crystal  symmetry  theory  C11 [GPa]  C12 [GPa]  C13 [GPa]  C22 [GPa]  C23 [GPa]  C33 [GPa]
La6GeP2S3  C2/m  r2SCAN+rVV10  171  28.8  31.6  137  70.5  129